DFT results

At the PET-OMat-S (machine-learned potential) level, La$_3$FeGa$_3$Ge$_2$ (No. 189) (remark: without LO-TO splitting) shows an ω$_{max}$(Γ) of 175 cm-1.

At the OFR2 level, Ti$_3$WO$_8$ (No. 3) (remark: doubtful: it includes the strain energy of another functional's geometry) shows an excess enthalpy over a mechanical mixture of Pbcn WO$_2$ and Pbcn TiO$_2$ of 53.24 meV per atom.

At the HSE06+D3(BJ) level, a neutral Sn vacancy (site 1 of 5) in Sn5S6Se4 (P3m1) (45-atom cell, from the pure elements) (remark: doubtful: it includes the strain energy of another functional's geometry) shows a defect formation energy of 5.6 eV.

At the HSE level, Sr$_2$CaAg$_2$ (No. 127) shows a mean density of states in a window of roughly ±0.4 eV centred on E$_F$ of 0.576 states/eV per atom.

At the HSE level, a Cd$_{Ge}$ center in Ge$_2$N$_2$O (No. 8) (site fraction 1/12) shows a computed largest spacing between adjacent energy levels near the Fermi level of 1.901 eV, a computed HOMO-LUMO energy gap ΔE$_{HL}$ of 1.423 eV, a cell spin magnetic moment of 2 μB and a maximum atom-resolved spin moment of 0.696 μB.

At the sX-LDA level, a neutral O$_{i}$ center in disodium sulfite (No. 147) (36-atom supercell) shows a computed largest spacing between adjacent energy levels near the Fermi level of 6.265 eV and a computed HOMO-LUMO energy gap ΔE$_{HL}$ of 6.265 eV.

According to rev-vdW-DF2, the (010) surface of La2PtSn2 (C2/m) (4.6 Å film) (remark: doubtful: it includes the strain energy of another functional's geometry) has a surface energy γ of 1.1 J/m2.

According to HSE, a (010) film of Ca$_2$PdAu (around 9 Å in thickness, indices relative to the ordered structure's axes, outermost Au exchanged for Pt) has a mean density of states in a window of roughly ±0.2 eV centred on E$_F$ of 0.267 states/eV per atom.

At the r²SCAN level, the (11$\bar{2}$0) face of NaGdSe$_2$ (No. 166) (8.3 Å slab) shows an ionization potential (IP) of 5.0 eV.

At the GGA-PBEsol level, the (010) face of La$_3$Pt$_2$NiZnSn$_2$ (No. 38) (6.5 Å slab) shows a vacuum work function of 2.6 eV.

According to HSE, the (110) face of Sc$_3$RuPt$_2$ (No. 123) (4.6 Å slab) has a computed VBM–CBM gap of 0.0 eV.

At the r²SCAN level, a S$_{N}$ center (next to 1 Al and 3 Ga) in Ga$_5$AlN$_4$P$_2$ (No. 143) (site fraction 1/12) shows a cell length a of 5.971 angstrom, a unit-cell edge length c of 5.608 angstrom, a mean distance between the dopant and its 4 nearest neighbours of 2.395 angstrom and a volumetric strain based on volume per atom of 4.038 %.

At the HSE level, the (100) face of Cs$_2$PdHgCl$_6$ (No. 139) (7.4 Å slab) shows an average nearest-neighbor distance ⟨d$_{NN}$⟩ of 2.531 angstrom, a distance between the top and bottom atomic planes of the slab of 5.856 angstrom and a minimum atomic pair distance r$_{min}$ of 2.278 angstrom.

At the rev-vdW-DF2 level, ZrW$_2$MoS$_8$ (No. 25) shows a reflectance R at λ = 589 nm of 35.35 %, a refractive index at a wavelength of 589 nm of 3.809, an optical extinction coefficient at a wavelength of 589 nm of 0.662, a refractive index at a wavelength of 193 nm of 1.969 and an optical extinction coefficient at a wavelength of 193 nm of 2.274.

At the GGA-PBEsol level, a neutral Va$_{H}$ center in AgHS (No. 12) (24-atom cell, μ$_i$ = μ$_i$(pure element)) shows a defect formation energy of 0.8 eV.

According to r²SCAN+SOC, the (110) face of SrLaAgIn (No. 216) (8.2 Å slab) (remark: doubtful: it includes the strain energy of another functional's geometry) has a surface energy γ of 0.7 J/m2.